Calculated properties

* 4H-carborundum [No. 186], Be_Si–Fᵢ pair, 4H polytype, charge 0, spin 1/2, on the hexagonal site of Si, about Cs symmetry, nucleus: Si with 4 C at 1.85 to 1.91 Å, 1.85 Å from the atom with the most spin, mean of 2 alike: HSE06 (remark: the isotropic part lacks core polarization) isotropic ²⁹Si hyperfine coupling a 30.1 MHz, axial ²⁹Si hyperfine coupling b (A∥ = a + 2b) 0.54 MHz
* elemental silicon, Au_Si–Crᵢ pair, charge +1, spin 1, about C3v symmetry, nucleus: Si with 4 Si at 2.36 Å, 6.1 Å from the atom with the most spin, mean of 6 alike: PBEsol on HSE06 geometries (remark: may be spin-contaminated; the isotropic part lacks core polarization) isotropic ²⁹Si hyperfine coupling a 4.67 MHz, axial ²⁹Si hyperfine coupling b (A∥ = a + 2b) 1.04 MHz